HSE predicts that a Ga dangling bond (backed by two Sb and one O) near the interface of Al2O3 on Ga-terminated GaSb(001) (0.0 Å into the GaSb from interface 1, the upper cation-terminated (001) face of GaSb against Al2O3) (remark: one site in one model; shallow levels aren't counted) has an equilibrium trap charge state with the Fermi level at Ev of GaSb of 1 e and a stable defect charge state at EF = EC of GaSb of -1 e.